Computed values

With r2SCAN shifted to the HSE06 gap, we obtain for Li₂YScSe₄ (space group P2/m) an index of refraction for 589 nm light polarized perpendicular to the bc-plane of 2.61, a refractive index for 589 nm light polarised parallel to the c-axis of 2.82 and a RI at 589 nm (along b) of 2.82.
Calculations on CuZn2Ga (space group Cmcm) with DFT (r2SCAN) yield a mean Bader charge on copper atoms of -0.41 e, a mean Bader charge on zinc atoms of 0.17 e and a mean Bader charge on gallium atoms of 0.06 e.
With r2SCAN+rVV10, we obtain for CH₈N₃O₃P (space group P2₁) an average Bader volume of C of 4.5 Å3, an average Bader volume of H of 3.4 Å3, an average Bader volume of P of 3.8 Å3, an average Bader volume of O of 17.8 Å3 and an average Bader volume of N of 17.5 Å3.
Calculations on Hf₄Fe₃Cu (space group P4/mmm) with DFT (r2SCAN) yield an elastic shear modulus of 67.0 GPa, a tensile modulus of 174 GPa, a Poisson's coefficient ν of 0.30, a mass density of 12.4 g/cm3, a bulk modulus −V(∂P/∂V) of 143 GPa and a universal anisotropy index A^U of 0.11.
Calculations on MgCoNiGa (space group F4̄3m) with DFT (r2SCAN) yield an average volume per atom of 12.6 Å^3/atom.
Calculations on CuAg₄Ga₂ (space group Cmmm) with DFT (r2SCAN) yield a Cu 3d orbital occupancy per atom of 9.7, an occupied Cu 3d band centre relative to EF of -3.19 eV, an Ag 4d orbital occupancy per atom of 9.8, an occupied Ag 4d band centre relative to EF of -5.09 eV, a Ga 4s orbital occupancy per atom of 1.4 and an occupied Ga 4s band centre relative to EF of -6.72 eV.
Calculations on Mo₃Cr₄ (space group I4/mmm) with DFT (r2SCAN) yield a heat of formation of 0.15 eV per atom.
Calculations on Bi₄Mg(P₂O₇)₄ (space group P1) with DFT (r2SCAN) yield a magnetic moment of 0.03 μB per atom.